Simulation summary

At the DFT (r2SCAN) level, NbMo₂Al (Cmmm, no. 65) shows a crystal density of 8.13 g cm⁻³, an energy above the lowest-energy combination of other phases of 94 meV per atom, a cohesive energy Ec of 5.51 eV/atom and a total density of states (TDOS) at EF of 0.53 per eV per atom.

According to DFT (r2SCAN), NbSi₂N₄ (R3m, no. 160) (remark: the magnetic order is undecided) has a total magnetic moment per atom of 0.14 μB/atom.